DFT results

When Mo2GaC (P-6m2) is calculated with DFT (PBEsol), the Drude plasma energy (along c) is 3.144 eV, the resistivity times mean free path, ρλ (mean over directions) is 10.79 10⁻¹⁶ Ω m², the resistivity times mean free path, ρλ (in the basal plane) is 8.794 10⁻¹⁶ Ω m², the resistivity times mean free path, ρλ (along c) is 19.80 10⁻¹⁶ Ω m², the energy relative to the R3m structure is 65.57 meV/atom and the Poisson's ratio (Hill average) is 0.264.